DFT results

PET-OMAD-S (machine-learned potential) run on LaPtGe2 [Cmcm, no. 63] finished: average volume per atom = 21 Å3/atom
HSE06 run on L12-ordered Au3Cu, lead dopant on a gold site, sublattice concentration 1/24 finished: electronic density of states near the Fermi level (within about 0.4 eV) = 0.254 states/eV per atom
PBEsol run on UPdSb2 [P4/nmm, no. 129], neutral uranium antisite on the palladium site, relative to the pure elements, supercell of 32 atoms finished: E_f = 2.1 eV
PBEsol run on LaNiCuSi2(1 0 0) [P4/nmm, no. 129], 4.1 Å slab finished: electronic density of states near the Fermi level (within about 0.2 eV) = 0.422 states/eV per atom
PBEsol run on Ni2AuZn, film with its surfaces parallel to the (100) planes, thickness ≈ 8 Å, indices referred to the ordered cell, Ag substituted for the outermost Au (remark: doubtful: the cells may differ in a second way, such as a distortion that only some of them made, so their differences needn't come from the stated change) finished: electronic density of states near the Fermi level (within about 0.2 eV) = 1.026 states/eV per atom, degree of spin polarisation around EF = -29.33 %, highest spin moment of any atom = 0.177 Bohr magnetons
PBEsol+DMFT run on PtPdNi2 [P4/mmm], neutral Pd vacancy, 32-atom cell finished: highest long-lived on-site d-electron moment in the paramagnetic (PM) phase = 0.425 Bohr magnetons, largest unscreened (instantaneous) d-shell local moment = 1.067 Bohr magnetons
WC run on YPt2Ga, film with its surfaces parallel to the (10-10) planes, ~11 Å thick, indexed on the ordered crystal's axes finished: electronic density of states near the Fermi level (within about 0.2 eV) = 0.477 states/eV per atom
OFR2 run on Cu8GaSi2 [Immm, no. 71] (remark: doubtful: it includes the strain energy of another functional's geometry) finished: enthalpy of formation = 0.0 eV per atom
HSE06 run on Sc2SeS(11-20) [P63/mmc, no. 194], 5.5 Å slab finished: E_vac − EF = 2.8 eV
rVV10 run on TiGa3O6 [R3] finished: electronic density of states near the Fermi level (within about 0.4 eV) = 0.348 states/eV per atom, degree of spin polarisation around EF = 89.22 %, highest spin moment of any atom = 0.818 Bohr magnetons
r²SCAN run on V3Fe2 [P4/mmm, no. 123] (remark: doubtful) finished: average volume per atom = 13 Å3/atom
HSE06 run on Ir2In5, film with its surfaces parallel to the (001) planes, t ≈ 11 Å, outermost In atoms replaced with La finished: calculated band-gap energy = 0.0 eV
LDA run on α-Sn [Fd-3m] finished: electronic density of states near the Fermi level (within about 0.2 eV) = 0.078 states/eV per atom
HSE06 run on Pd4Sn [Fdd2, no. 43] finished: electronic density of states near the Fermi level (within about 0.4 eV) = 0.360 states/eV per atom
mBEEF run on VNbCSn [P-3m1] finished: electronic density of states near the Fermi level (within about 0.4 eV) = 0.596 states/eV per atom
r²SCAN run on pyrite platinum pernitride, bismuth dopant on a platinum site, sublattice concentration 1/8 finished: ΔE_sub = 3.7 eV